Y3Zr2N4 (P-3m1), Nb incorporated on the Zr sublattice, substitution level 1/8; MS-PBEl; DOS within ~0.4 eV of E_F 0.360 states/eV per atom
cubic ReO3 (Pm-3m), Se substituting for O, 1 in 24; r²SCAN; DOS within ~0.4 eV of E_F 0.269 states/eV per atom